Crystal; Symmetry; Case; Functional; Remark; Surface energy γ [J m-2]
tetragonal YScN2 (110); P4/mmm; d_slab = 9.5 Å; r2SCAN+rVV10; doubtful: it includes the strain energy of another functional's geometry; 1.27
rock-salt HfN; Fm-3m; (001) surface, 9.1 Å film; rev-vdW-DF2; doubtful: it includes the strain energy of another functional's geometry; 1.95